crystal; space group; system; method; remark; result
amorphous Ga-Zn mixed oxide with a molar Ga-to-Zn ratio of 1:1; -; "Zn atom (bonded to 3 O; to 5 O without the defect; 2.79 Å from the defect) at an O vacancy holding two H (charge +2; as one H on metal and a hydroxyl; the missing O was bonded to 2 Ga and 1 Zn; nearest metals Ga at 1.8 Å, Zn at 2.2 Å, Ga at 2.9 Å, Zn at 3.1 Å and Ga at 3.2 Å)"; LAK on r2SCAN geometries; "such values missed their lab check; a learned potential made the glass"; zinc-67 quadrupolar coupling C_Q 55.2 MHz
six-coordinate site of α-AlF3(01-12); -; top Al atom (originally bonded to 6 F) carrying 2 I (the surface has 2 F fewer), 1.92 nm² supercell; r2SCAN+rVV10; a state may be metastable; "Bader charge q of the aluminum atom 2.55 e; total net charge on the ligands (Bader) -1.37 e; outward atomic displacement of Al -0.03 Å; d_min(Al–surface) 1.78 Å; number of surface bonds retained by the Al atom 4"
O-covered ZrN(100) at a coverage of 28.6 O atoms/nm², starting from the clean surface; -; removal of one surface atom as NO(g), 0.84 nm² supercell; r2SCAN+rVV10; "not checked against measurements; a rebuilt layer, which a real surface needn't reach; an upper bound; its electronic state is in doubt; the slab may be too thin"; minimum removal energy over the sites sampled, any ligands coming from the surface 6.13 eV
surface step Si2Cl6* → SiCl2SiCl3* + Cl* on the Ni termination of δ-Ni2Si(100) (cell axes b < a < c) covered beforehand with 1.9 CH2CHCH2 per nm²; -; supercell area of 1.05 nm²; RPBE//rev-vdW-DF2; "any barrier to entering the layer is left out; the saddle is mainly another motion than the bond's breaking"; transition-state level on the energy profile, with the gas-phase reactant as zero 1.36 eV
amorphous In-Ga-Zn oxide (In:Ga:Zn = 5:1:3); -; O atom (bonded to 3 In and 1 Zn at 2.04 to 2.50 Å), defect-free, quenched sample 5; r2SCAN with semicore states; "such values missed their lab check; a learned potential made the glass"; ¹⁷O quadrupole coupling C_Q (eQV_zz/h) 3.66 MHz
O interstitial near the SiO2–Si(111) interface; -; 2.9 Å into the amorphous SiO2 from interface 1, bonded to 1 O + 1 Si at charge 0, bonded to 2 Si at charge -2, Fermi level at the VBM of Si, against O2 molecules; r2SCAN; "one site in one model; not checked against measurements"; "formation energy (q = 0) 1.51 eV; formation energy (q = -1) 1.59 eV"
tetragonal germanium oxide; -; nitrogen replacing oxygen, M_tot = 1 μ_B at q = +4, M_tot = 0 μ_B at q = +3, metastable state at q = +3; HSE06; "it has rearranged away from the named sites; the same atoms are lower as another defect; one charge is never the lowest (negative U)"; "ΔQ (+4/+3) 2.42 amu^½ Å; maximum displacement of any atom between the q = +4 and q = +3 geometries 0.22 Å"
tungsten (W); Pm-3n, cubic; nickel interstitial migration; PBEsol on r2SCAN geometries; not checked against measurements; dissolution energy of Ni at the rate-limiting saddle point (reference: bulk nickel) 5.28 eV
monoclinic hafnium dioxide; P2_1/c, monoclinic; interstitial copper adjacent to silicon replacing hafnium, charge +1, atom: Si with 5 O at 1.67 to 1.89 Å and 1 Cu at 2.34 Å, part of the defect; PBEsol ΔSCF on r2SCAN geometries; "such values missed their lab check; the frozen core may make Si's shifts 10 to 20% too large"; ΔEB(Si 2p) relative to Si_Hf (q = 0) 0.19 eV
amorphous In-Ga mixed oxide with a molar In-to-Ga ratio of 1:5; -; O atom (bonded to 1 In and 2 Ga at 1.83 to 2.10 Å), quenched sample no. 3, free of defects; r2SCAN with semicore states; "such values missed their lab check; a learned potential made the glass"; ¹⁷O quadrupole coupling C_Q (eQV_zz/h) 5.57 MHz
wurtzite GaN co-doped with Zn (16.7% of cation sites) and Si (16.7% of cation sites); -; uniform switching path through layered-hexagonal, (0001) film, ε_biax = 0%, one quasirandom Ga32Zn8Si8N48 cell; PBEsol; "the same calculation in r2SCAN+rVV10 missed its lab check; real films switch at far lower fields"; "Ec,int from the path's maximum slope, forward direction 44.2 MV/cm; intrinsic coercive field from the maximum slope of the switching path, backward 44.6 MV/cm"
W monomer at a close-packed step on Ir(100); -; -; r2SCAN+rVV10; the adatom is metastable, as it's lower once it enters or rearranges the surface; "closest Ir contact distance at the base of the step 2.45 Å; Bader charge at the foot of the step 1.04 e; magnitude of the Hirshfeld spin moment at the step's foot 0.00 Bohr magnetons"
nickel disilicide (NiSi2); Fm-3m, cubic; Be in solid solution, chemical-potential range limited by precipitation of the pure elements or by vacancies forming spontaneously, without other compounds as competing phases; optB86b-vdW on r2SCAN geometries; not checked against measurements; "Q_int (equilibrium, Ni-rich, from the most stable site) 4.18 eV; Q_int (equilibrium, Si-rich, from the most stable site) 3.69 eV"
interstitial H near the interface of pseudomorphic Ge on Si(001); -; depth 4.1 Å in Si (interface 1), bonded to 2 Si in charge state +1 and to 1 Si in charge state -1; HSE06; "one site in one model; one charge is only metastable; this method missed its lab check; includes rebonding"; ΔQ (0/-1) 5.2 amu^½ Å
vacancy on the C sublattice near the nitrided SiO2/4H-SiC interface on the polar faces; -; 3.8 Å into the 4H-SiC from interface 1, the Si face, (0001), of 4H-SiC against nitrided SiO2, at a site bonded to 4 Si; HSE06; "one site in one model; a metastable level; this method missed its lab check; includes rebonding"; "optical transition level for charge -1 → -2 above EV of 4H-SiC 3.31 eV; energy gained by relaxing the defect in charge state -2 from the geometry of charge state -1 0.82 eV; optical transition level for charge -2 → -1 above EV of 4H-SiC 1.96 eV; energy gained by relaxing the defect in charge state -1 from the geometry of charge state -2 0.53 eV; ΔQ (-1/-2) 6.7 amu^½ Å"
an extra Cl atom in amorphous Ir45Ta55; -; in one cell, at the most stable site, with nearby atoms Ta 2.41, Ta 2.43, Ta 2.44, Ta 2.55, Ta 2.67 Å away; r2SCAN; "a most stable site has a host atom moved to another place, and a lower one may have been missed; a learned potential made the glass"; "vibrational frequency ν_min of Cl (lowest of 3 modes, fixed host) 223 cm^-1; frequency of the second-lowest of the three chlorine vibrational modes with the host held fixed 293 cm^-1; highest of the three Cl vibrational frequencies with host atoms fixed 360 cm^-1"
monoclinic (P21/c) ZrO2 with Lu on 6.25% of the cation sites and compensating vacancies on 1.56% of the O sites; -; clamped to the polar phase's (001) plane at -2% biaxial strain, in its own lowest orientation, one quasi-random Zr30Lu2O63 cell; HSE06 on r2SCAN+rVV10 geometries; not checked against measurements; film energy relative to the polar orthorhombic phase (Pca2_1) film -40.8 meV per formula unit
pristine AlN (10-10) facet; -; "surface Al atom (bonded to 3 N, and to I of the adsorbate; level with the adsorbate-free surface's top heavy atom) beside reacted SiH2I2 (split into H2ISi (on Al and N) and I (on Al)), adsorption density 1.08 nm⁻²"; r2SCAN ΔSCF on r2SCAN+rVV10 geometries; "its lab check passed, but had no case like this; other products may be lower"; "ΔBE(Al 2p3/2) vs. the substrate peak 1.19 eV; initial-state term of ΔEB(Al 2p3/2) relative to the substrate line 1.25 eV; relaxation contribution to the Al 2p3/2 chemical shift with respect to the substrate peak -0.06 eV"
amorphous SiBCN with 8% H (modelled as Si28B24N54C8H10); -; reaction Si-C + CH3OH → Si-OCH3 + H-C of one molecule with one Si-C bond, at one 1.9 Å bond picked as typical, with the attacked Si bonded to 3 N and 1 C, and the leaving C to 2 B and 2 Si at angles of 99°, 107° and 119° to the bond; PBE0-D3(BJ) on r2SCAN+rVV10 geometries; "not checked against measurements; the glass is a bond-switching model; other bonds change too; this glass's gap and easiest reactions may be those of defects"; energy of the pre-reaction complex relative to the gas-phase molecule and the bare glass -1.15 eV
thermal Co(iPr-amd)2–SiH2Cl2 ALD of CoSi onto a CoSi(100) slab terminated by both Co and Si; -; doses: 10 Pa for 2 s then 100 Pa for 10 s, with 5 s purges, iPr-amd: N,N'-diisopropylacetamidinate; a mean-field microkinetic model on RPBE//rev-vdW-DF2 (worse than guessing on published processes); "this model missed its lab check; growth from the precursor alone may be false; the precursor already loosens a ligand as it lands; the model has no sink for the precursor's carbon, so any that stays limits growth; some by-products' volatility is assumed; the precursor may be bound too weakly, as this method favours another spin; no growth of CoSi; that may be false, as this functional puts deposition too far uphill"; "net growth per cycle (GPC) of Co at 400 °C 0.00 atoms/nm²; net growth per cycle (GPC) of Si at 400 °C 0.00 atoms/nm²"
amorphous SiO2 with 4.1 OH per nm²; -; band of the O-H stretch of hydrogen-bonded OH bonded to Si (one mode per cell) at the reacting site after the step O-H* + (O)2Hf(NEtMe)2* → (O)3Hf(NEtMe)* + HNEtMe (earlier: Hf(NEtMe)4 binds at O-H and loses NEtMe as HNEtMe, then the grafted group loses NEtMe as HNEtMe to another O-H), 1.5 nm² cell; r2SCAN+rVV10; "such values missed their lab check in r2SCAN+rVV10; one small patch, and a learned potential made the glass; the product may have lower forms"; "harm. freq. 3586 cm^-1; harmonic band position after H → D exchange 2616 cm^-1"
pristine GaN (10-10) facet; -; "N atom (bonded to 2 H and N, and to Ga of the surface; donating an H bond to N; one of 2 alike) of intact adsorbed N2H4, adsorption density 1.01 nm⁻²"; r2SCAN ΔSCF on r2SCAN+rVV10 geometries; not checked against measurements; "N 1s BE shift (reference: N attached to N and 2 H in N2H4 vapor) 0.48 eV; N 1s BE shift due to initial-state effects (ref. N bound to 2 H and N in N2H4 vapour) 3.09 eV; core-hole screening contribution to the N 1s binding energy shift with respect to N bound to 2 H and another N in gaseous N2H4 -2.61 eV"
the reaction Ti(CH3NCH2)(N(CH3)2)* → Ti(N(CH3)2)* + CH3NCH2* on Al-terminated Al3Ti(110) precovered with 8.6 C per nm²; -; 1.4 nm² cell; harmonic transition-state theory on r2SCAN+rVV10//rev-vdW-DF2; "the same calculation in rev-vdW-DF2 missed its lab check on clean surfaces' barriers; the surface itself rearranges; the layer rearranges into a higher form than its reference, and a lower one may exist; the layer has a lower arrangement that the search missed; the barrier may be too high, as the path starts above the reactants' lowest state; may include a further rebuilding of the surface"; "log10 of the forward rate coefficient in s⁻¹ at 200 °C -4.9; log10 of the forward rate coefficient in s⁻¹ at 300 °C -1.7; log10 of the forward rate coefficient in s⁻¹ at 400 °C 0.6"
m-zirconium oxide; -; oxygen vacancy defect adjacent to strontium replacing zirconium, charge -1, spin 1/2, on the O site with 3 Zr at a mean 2.09 Å, about C1 symmetry, nucleus: Zr with 6 O at 2.00 to 2.28 Å, 3.59 Å from the atom with the most spin; HSE06; "hardly checked against measurements for such a metal; much of the isotropic part may be the PAW potential's error; the isotropic part is numerically unsure by about 3 MHz; the orbital term is left out, and may be large; the isotropic part lacks core polarization"; "⁹¹Zr hyperfine interaction tensor eigenvalue closest to zero -48.8 MHz; A(⁹¹Zr) principal value (middle in magnitude) -51.9 MHz; A(⁹¹Zr) principal value (largest in magnitude) -90.6 MHz"